Computed values

orthorhombic Si2N2O (disilicon dinitride oxide) (Cmc2_1), sinoite structure (lattice parameters c < b < a), tension along [100] under uniaxial stress by r²SCAN => σ_true at 15% tensile strain 43.8 GPa, σ_true at 17.5% tensile strain 50.2 GPa, σ_true at 20% tensile strain 56.0 GPa, σ_true at 22.5% tensile strain 61.1 GPa, σ_true at 25% tensile strain 65.5 GPa, σ_true at 27.5% tensile strain 69.1 GPa
cubic BaF2 (barium difluoride) (Fm-3m), cubic fluorite phase, [110] tensile loading, zero lateral and shear stresses by r²SCAN => σ_true at 1% tensile strain 0.68 GPa, σ_true at 2.5% tensile strain 1.67 GPa, σ_true at 5% tensile strain 3.26 GPa, σ_true at 7.5% tensile strain 4.70 GPa, σ_true at 10% tensile strain 5.98 GPa, σ_true at 12.5% tensile strain 7.05 GPa
cubic GaSb (gallium(III) antimonide) (F-43m), relaxed [111] tensile loading at a fixed hydrostatic pressure of −2 GPa, stress and strain measured from equilibrium at that pressure by r²SCAN => σ_true at 1% tensile strain 0.89 GPa, σ_true at 2.5% tensile strain 2.21 GPa, σ_true at 5% tensile strain 4.14 GPa, σ_true at 7.5% tensile strain 5.72 GPa, σ_true at 10% tensile strain 6.84 GPa, σ_true at 12.5% tensile strain 7.50 GPa
SiC (P63mc), 6H polytype, in tension along [2-1-10], other stresses relaxed by r²SCAN => σ_true at 15% tensile strain 48.7 GPa, σ_true at 17.5% tensile strain 52.5 GPa, σ_true at 20% tensile strain 55.4 GPa, σ_true at 22.5% tensile strain 57.4 GPa, σ_true at 25% tensile strain 58.4 GPa, σ_true at 27.5% tensile strain 58.9 GPa
cubic Y2O3 (yttrium sesquioxide) (Ia-3), C-type structure, uniaxial tensile stress along [110] by r²SCAN => σ_true at 15% tensile strain 18.8 GPa, σ_true at 17.5% tensile strain 19.0 GPa, σ_true at 20% tensile strain 18.3 GPa
cubic PtAl2 (platinum dialuminide) (Fm-3m), fluorite phase, relaxed tensile test along [111], constant confining pressure of 8 GPa, σ and ε referenced to the hydrostatically compressed crystal by PBEsol => σ_true at 1% tensile strain 1.32 GPa, σ_true at 2.5% tensile strain 3.06 GPa, σ_true at 5% tensile strain 6.02 GPa, σ_true at 7.5% tensile strain 8.68 GPa
PtSi (Pnma), MnP-type structure, axes b < a < c, in tension along [010], other stresses relaxed by r²SCAN (remark: in r2SCAN the structure is unstable, or nearly so, even before it's strained) => σ_true at 1% tensile strain 1.72 GPa, σ_true at 2.5% tensile strain 4.31 GPa, σ_true at 5% tensile strain 8.50 GPa, σ_true at 7.5% tensile strain 12.6 GPa, σ_true at 10% tensile strain 16.1 GPa, σ_true at 12.5% tensile strain 18.7 GPa
cubic CuZn (Pm-3m), under uniaxial tension along [111], all other stress components relaxed by r²SCAN (remark: past the first instability in r2SCAN) => σ_true at 5% tensile strain 9.14 GPa, σ_true at 7.5% tensile strain 12.0 GPa, σ_true at 10% tensile strain 13.7 GPa, σ_true at 12.5% tensile strain 15.4 GPa, σ_true at 15% tensile strain 16.0 GPa, σ_true at 17.5% tensile strain 16.4 GPa
Ru (elemental ruthenium) (P6_3/mmc), ordered alloy with tungsten at a site fraction x = 1/16 on the ruthenium sublattice, neutral Ru15W supercell, space group P-6m2, uniaxial tension along [0001], all other stress components relaxed by RPBE => σ_true at 11.9% tensile strain 40.9 GPa, σ_true at 12.5% tensile strain 39.5 GPa, σ_true at 12.8% tensile strain 39.0 GPa, σ_true at 13.1% tensile strain 38.7 GPa, σ_true at 13.4% tensile strain 38.3 GPa, σ_true at 13.8% tensile strain 38.0 GPa
cubic NbN (niobium(III) nitride) (Fm-3m), uniaxial tension along [111] superimposed on a constant hydrostatic pressure of 8 GPa, other stress components relaxed, stress and strain relative to the hydrostatic state by RPBE (remark: in r2SCAN the structure is unstable, or nearly so, even before it's strained) => σ_true at 45% tensile strain 97.1 GPa, σ_true at 47.5% tensile strain 98.6 GPa, σ_true at 50% tensile strain 99.4 GPa, σ_true at 52.5% tensile strain 99.6 GPa, σ_true at 55% tensile strain 99.2 GPa, σ_true at 57.5% tensile strain 98.0 GPa
cubic BAs (boron monoarsenide) (F-43m), uniaxial tension along [100] superimposed on a constant hydrostatic pressure of 4 GPa, other stress components relaxed, stress and strain relative to the hydrostatic state by r²SCAN => σ_true at 15% tensile strain 38.6 GPa, σ_true at 17.5% tensile strain 43.7 GPa, σ_true at 20% tensile strain 48.3 GPa, σ_true at 22.5% tensile strain 52.0 GPa, σ_true at 25% tensile strain 54.7 GPa, σ_true at 27.5% tensile strain 56.6 GPa
Cu (copper) (Fm-3m), ordered alloy with calcium at a site fraction x = 1/16 on the copper sublattice, charge-neutral Cu15Ca supercell (Im-3m) under uniaxial tensile stress along [110] by RPBE => σ_true at 1% tensile strain 0.83 GPa, σ_true at 2.5% tensile strain 1.70 GPa, σ_true at 5% tensile strain 2.39 GPa, σ_true at 6.2% tensile strain 2.50 GPa, σ_true at 7.5% tensile strain 2.43 GPa, σ_true at 10% tensile strain 1.87 GPa